First-principles data

According to TM, a sheet of monoclinic ZrSnS4 (C2/c) (1 layer thick) has a conduction-band effective mass of 0.55 m₀.
According to DFT-HSE06, tetragonal Pt4NiPd3Au4Ga4 (I4mm) has a formation energy from the elements of -0.49 eV atom⁻¹.
According to r2SCAN+D3(BJ)-ATM+SOC, a (101)-oriented surface of tetragonal Sr4SnP (P4/mmm) (4.4-Å-thick slab) has a DOS within ~0.2 eV of E_F of 0.627 states/eV per atom.
According to MACE-MPA-0 (machine-learned potential), a (010)-oriented surface of monoclinic Sr2GaSbP (P21/m) (6.6-Å-thick slab) has a surface energy σ of 0.59 J m⁻².
According to r2SCAN+SOC, orthorhombic Ga3Al4N3As4 (Imm2) (remark: doubtful: it includes the strain energy of another functional's geometry) has a formation energy from the elements of -0.46 eV atom⁻¹.
According to DFT-PBEsol, a (110)-oriented surface of orthorhombic Ca2Au3Al4Si2 (Cmmm) (4.1-Å-thick slab) (remark: doubtful) has a DOS within ~0.2 eV of E_F of 0.534 states/eV per atom.
At the DFT (LDA) level, a (11-20)-oriented surface of rhombohedral BaSrPtGe (R3m) (11.0-Å-thick slab) shows a DOS within ~0.2 eV of E_F of 0.823 states/eV per atom.
According to WC, a (010)-oriented surface of monoclinic PbS (P21/m) (6.0-Å-thick slab) (remark: doubtful: it includes the strain energy of another functional's geometry) has a surface energy σ of 0.44 J m⁻².
At the DFT-r2SCAN level, B substituting for C in Hf6C (P-31m) (1 in 4) shows an a-axis lattice constant of 5.607 Å, a lattice parameter c of 5.223 Å, an average distance from the dopant site to its 6 nearest neighbors of 2.311 Å and a relative change in volume per atom of 0.771 %.
According to DFT-r2SCAN, an iron-on-hafnium substitution (15-fold site) in hexagonal Hf5Si3 (P63/mcm) (1/20 substitution) has a DOS within ~0.4 eV of E_F of 0.474 states/eV per atom, a spin polarization near the Fermi level of -4.67 %, a M_tot per cell of 3.204 Bohr magnetons and a largest atomic spin magnetic moment of 3.046 Bohr magnetons.
According to DD-PBE0, rhombohedral FrRuF6 (R-3m) has a calculated max. energy gap near E_F of 7.104 eV, a calculated occupied-unoccupied gap of 7.104 eV and a largest atomic spin magnetic moment of 2.012 Bohr magnetons.
At the DFT-r2SCAN level, tetragonal CdSnBi2 (I-42d) shows a DOS within ~0.2 eV of E_F of 0.055 states/eV per atom.
At the DFT-r2SCAN level, a neutral vacant titanium site (site 3 of 3) in monoclinic Ti4VO8 (C2/m) (26-site supercell) shows a DOS within ~0.4 eV of E_F of 0.243 states/eV per atom and a largest atomic spin magnetic moment of 1.300 Bohr magnetons.
At the PET-OMAD-S (machine-learned potential) level, a zinc-on-aluminum substitution (3-fold site) in hexagonal YAl3C3 (P63/mmc) (1/24 substitution) shows a substitution energy E_sub of 1.98 eV.
At the DFT-PBEsol level, monoclinic Sr3RuC4 (C2/m) shows a Θ_D (elastic) of 295.8 K.
According to DFT (LDA), a boron-on-carbon substitution in cubic V3Al2C (P4132) (1/4 substitution) (remark: doubtful: it includes the strain energy of another functional's geometry) has a substitution energy E_sub of 0.64 eV.
At the DFT-r2SCAN level, a zinc-on-gold substitution in monoclinic PdAu (C2/m) (1/18 substitution) shows an a-axis lattice constant of 9.399 Å, a cell parameter along the b axis of 2.859 Å, a lattice parameter c of 4.869 Å, an average distance from the dopant site to its 12 nearest neighbors of 2.797 Å and a relative change in volume per atom of -0.664 %.
At the DFT-PBEsol level, the (11-20) surface of MgVN2 (R-3m) (5.8 Å film) shows a work function Φ of 3.39 eV.
At the DFT-HSE06 level, the (10-10) surface of Ca3ZnAl3Sn2 (P-62m) (12.6 Å film) shows a work function Φ of 3.09 eV.
At the SevenNet-0 (machine-learned potential) level, a neutral vacant chromium site in tetragonal Mo2CrPtN (P4/mmm) (30-atom supercell, elemental reference states) shows a defect formation enthalpy ΔH_f of 0.06 eV.
At the SG4 level, monoclinic Ag9PdCu6 (C2/m) (long dopant–dopant distance) (remark: doubtful) shows a DOS within ~0.4 eV of E_F of 0.272 states/eV per atom.
At the HSE06+D3 level, a sheet of orthorhombic TiCl2 (Fmm2) (1 layer thick) shows an ionization energy of 4.46 eV.
According to HISS, B substituting for Te in Zr5Te4 (I4/m) (1 in 12) has a DOS within ~0.4 eV of E_F of 0.529 states/eV per atom.
According to DFT (LDA), monoclinic ScO2 (C2/m) has a calculated direct gap E_g,dir of 3.448 eV.